crystal, symmetry, system, method, typical distance from Ti to the nearest Ti [Å], typical distance from Ti to the nearest Ta [Å], typical distance from Ta to the nearest Ta [Å]
tantalum, No. 229, "Ti randomly substituted for Ta, c = 6.0/100 per lattice site", DFT (PBEsol), 3.58, 2.83, 2.82